{"formula": "P-4m2 phase of Si3Ge with arsenic substituted for 2.08% of its silicon atoms (7.5×10²⁰ dopants per cm³)", "case": "ordered alloy, periodic array of neutral dopants, site beside 2 Si and 2 Ge, at the undoped r2SCAN lattice, site symmetry mm2, no spin-orbit coupling", "xc": "HSE06 on r2SCAN geometries", "remark": "this method missed its lab check; another form is close in energy, and other methods may prefer it", "calculated change in E_g on adding as many electrons to the undoped host in jellium [eV]": -0.038}
{"formula": "Si3Ge (P-4m2) with Sb on 2.08% of the Si sites (7.5×10²⁰ cm⁻³)", "case": "ordered alloy, periodic array of neutral dopants, site beside 2 Si and 2 Ge, at the undoped r2SCAN lattice, site symmetry mm2, no spin-orbit coupling", "xc": "r²SCAN", "remark": "the same calculation in HSE06 missed its lab check; another form is close in energy, and other methods may prefer it", "calculated change in E_g on adding as many electrons to the undoped host in jellium [eV]": -0.001}
{"formula": "InGaZnO4:F (R3m, 6.25% substitution on the O site, [F] = 3.1×10²¹ cm⁻³)", "case": "crystal with Ga and Zn in separate layers, periodic array of neutral dopants, site beside 1 Ga and 3 Zn, at the undoped r2SCAN lattice, site symmetry 3m, no spin-orbit coupling", "xc": "r²SCAN", "remark": "the same calculation in HSE06 missed its lab check; another form is close in energy, and other methods may prefer it", "calculated change in E_g on adding as many electrons to the undoped host in jellium [eV]": -0.003, "absorption-edge upshift ΔE (undoped host + jellium, same electron concentration n) [eV]": 1.999, "m*_e,opt of the undoped host at matched carrier density with jellium compensation [m_e]": 0.656, "intraband plasma frequency of the pure host at equal electron doping with a homogeneous neutralizing background [eV]": 2.54}
{"formula": "0.781 at.% B-substituted Ge (Fd-3m, impurity density 3.4×10²⁰ cm⁻³)", "case": "periodically doped with neutral impurities, r2SCAN cell parameters from before doping, excluding SOC, CB edge read at the L point", "xc": "LAK on r2SCAN geometries", "remark": "the same calculation in HSE06 missed its lab check", "calculated ΔE_g (undoped host, same hole density, jellium background) [eV]": 0.002, "blue shift of the absorption edge of the undoped host at the same hole concentration in jellium [eV]": 0.408, "hole effective mass from the plasma frequency (undoped host in jellium, same p) [m_e]": 0.279, "unscreened Drude plasma frequency of the pure host with equivalent jellium-compensated hole doping [eV]": 1.30}
{"formula": "SiGe (F-43m) with 6.25% of the Ge atoms replaced by Al (1.5×10²¹ cm⁻³)", "case": "long-range-ordered alloy, regularly spaced neutral dopants, constrained to the pristine r2SCAN cell, no SO coupling", "xc": "HSE06 on r2SCAN geometries", "remark": "this method missed its lab check", "calculated ΔE_g (undoped host, same hole density, jellium background) [eV]": 0.002, "hole effective mass from the plasma frequency (undoped host in jellium, same p) [m_e]": 0.348, "unscreened Drude plasma frequency of the pure host with equivalent jellium-compensated hole doping [eV]": 2.41}
{"formula": "Si3Ge (P-4m2) with Te on 12.5% of the Ge sites (1.5×10²¹ cm⁻³)", "case": "ordered alloy, periodic array of neutral dopants, at the undoped r2SCAN lattice, no spin-orbit coupling", "xc": "HSE06 on r2SCAN geometries", "remark": "this method missed its lab check", "calculated change in E_g on adding as many electrons to the undoped host in jellium [eV]": -0.111}
{"formula": "P-4m2 phase of Si3Ge with indium substituted for 1.56% of its germanium atoms (1.9×10²⁰ dopants per cm³)", "case": "long-range-ordered alloy, regularly spaced neutral dopants, constrained to the pristine r2SCAN cell, no SO coupling", "xc": "TASK on r2SCAN geometries", "remark": "the same calculation in HSE06 missed its lab check", "calculated ΔE_g (undoped host, same hole density, jellium background) [eV]": 0.004, "hole effective mass from the plasma frequency (undoped host in jellium, same p) [m_e]": 0.287, "unscreened Drude plasma frequency of the pure host with equivalent jellium-compensated hole doping [eV]": 0.952}
{"formula": "1.85 at.% Te-substituted Ge (Fd-3m, impurity density 8.1×10²⁰ cm⁻³)", "case": "periodically doped with neutral impurities, r2SCAN cell parameters from before doping, excluding SOC, CB edge read at the L point", "xc": "LAK on r2SCAN geometries", "remark": "the same calculation in HSE06 missed its lab check", "calculated change in E_g on adding as many electrons to the undoped host in jellium [eV]": -0.015}